Computed values

crystal  case  method  remark  energy of adsorption before reaction, with negative values for bound states [eV]  E(separated products) − E(separated reactants) [eV]  E(adsorbed products) − E(separated reactants), before desorption [eV]  desorption energy E$_{des}$ (gaseous product) [eV]
hydroxylated (101) surface of α-cristobalite SiO$_2$, 4.9 OH nm⁻², all single silanols  reaction O-Ni(C5H5)* + N2H4 → O-Ni(NHNH2)* + CpH (co-reactant's ligand exchange; following O-H* + NiCp2 → O-Ni(C5H5)* + CpH; the grafted Ni is bonded to one O of the surface), 1.63 nm² cell  rev-vdW-DF2//r²SCAN+rVV10  not checked against measurements  -1.05  0.61  0.51  0.09